TiMo(110) surface in Pm-3m by r²SCAN -> work function Φ 4.6 eV
Sc4TaN5(105) surface in Immm by r2SCAN+rVV10 -> work function Φ 2.4 eV
Ba2La2GeSe3(001) surface in Pmma by r2SCAN+rVV10 -> work function Φ 2.2 eV
La3As2Cl2(0001) surface in R-3m by r2SCAN+D4 -> work function Φ 3.7 eV